Al₈SbAs₇ in F4̄3m, cubic, tellurium dopant on an arsenic site, ordered alloy, 24g, Al×4 at 2.47 Å on average / DD-RSH-CAM / d_min(Te–Al), q = +1 2.67 Å / off-center displacement of Te (charge state +1) 0.01 Å